DFT results

At the HSE06 level, tetragonal Ta₂Ba₃O₈ in I4₁/a, tetragonal shows a computed VBM–CBM gap of 5.52 eV. At the r²SCAN level, orthorhombic RaGe₆N₈ in Imm2, orthorhombic shows a computed VBM–CBM gap of 3.37 eV.